First-principles data

orthorhombic Ca₂GaZn₇(113) (Amm2, no. 38)
functional: r²SCAN
surface energy per unit area: 0.97 J/m^2

D03 triiron aluminide(110)
functional: r²SCAN
surface energy per unit area: 2.10 J/m^2

cubic Fe₄HfZr(211) (F4̄3m, no. 216)
functional: r²SCAN
surface energy per unit area: 2.55 J/m^2

tetragonal Cd₄STe₃(100) (P4̄m2, no. 115)
functional: r2SCAN+rVV10
surface energy per unit area: 0.39 J/m^2

triclinic O₆Ta₂Ti(011) (P1̄, no. 2)
functional: r²SCAN
surface energy per unit area: 1.43 J/m^2

rhombohedral CaIrO₆Sr₃(123̄2) (R3̄c, no. 167)
functional: r²SCAN
surface energy per unit area: 1.23 J/m^2

rhombohedral Co₃Te₈(101̄1) (R3̄, no. 148)
functional: r2SCAN+rVV10
surface energy per unit area: 0.63 J/m^2

trigonal Co₃Fe₂Mn(0001) (P3̄m1, no. 164)
functional: r²SCAN
surface energy per unit area: 2.88 J/m^2

orthorhombic N₅NaTa₃(023) (Cmcm, no. 63)
functional: r²SCAN
surface energy per unit area: 1.21 J/m^2

tetragonal CdGe₂MgP₄(001) (I4̄, no. 82)
functional: r2SCAN+rVV10
surface energy per unit area: 1.03 J/m^2

monoclinic Ir₂Mg₃Y₄(102̄) (P2/m, no. 10)
functional: r²SCAN
surface energy per unit area: 0.89 J/m^2

trigonal GeHLaZn(101̄1) (P3m1, no. 156)
functional: r2SCAN+rVV10
remark: may be polar
surface energy per unit area: 1.42 J/m^2

hexagonal MgMn₆Sn₆(0001) (P6/mmm, no. 191)
functional: r²SCAN
surface energy per unit area: 0.79 J/m^2

rhombohedral Hg₂In₂Te(011̄8) (R3̄m, no. 166)
functional: r2SCAN+rVV10
surface energy per unit area: 0.49 J/m^2

orthorhombic AlKSb₄(001) (Pnma, no. 62)
functional: r²SCAN
surface energy per unit area: 0.45 J/m^2

orthorhombic CdMgSe₂(100) (Pmn2₁, no. 31)
functional: r2SCAN+rVV10
surface energy per unit area: 0.55 J/m^2

Rh4Cu (R-3m), (01-12) surface
functional: r²SCAN
surface energy per unit area: 2.33 J/m^2

Ti2P (P-62m), (11-21) surface
functional: r²SCAN
surface energy per unit area: 1.87 J/m^2

TiIrSi (Pnma), (112) surface
functional: r²SCAN
surface energy per unit area: 2.20 J/m^2

rhombohedral N₃SnSr₃(21̄1̄3) (R3̄, no. 148)
functional: r²SCAN
surface energy per unit area: 0.76 J/m^2

tetragonal Au₅Pt₄(109) (I4/mmm, no. 139)
functional: r2SCAN+rVV10
surface energy per unit area: 1.58 J/m^2

hexagonal Rb₂Te₂(112̄1) (P6̄2m, no. 189)
functional: r2SCAN+rVV10
surface energy per unit area: 0.29 J/m^2

MnP-type NiSi (Pnma), (012) surface, no spin
functional: GGA-PBEsol
surface energy per unit area: 1.97 J/m^2

monoclinic Ba₄GaO(101̄) (P2₁/m, no. 11)
functional: r²SCAN
surface energy per unit area: 0.33 J/m^2

monoclinic CuSb₃Zr₂(001) (P2₁/m, no. 11)
functional: r2SCAN+rVV10
surface energy per unit area: 0.73 J/m^2

skutterudite Co₄KSb₁₂(301), no spin
functional: GGA-PBEsol
surface energy per unit area: 0.96 J/m^2

ZnBeGe2N4 (I-4), (100) surface
functional: r²SCAN
surface energy per unit area: 2.51 J/m^2

Ba5Bi3O (Fmmm), (111) surface
functional: r²SCAN
surface energy per unit area: 0.47 J/m^2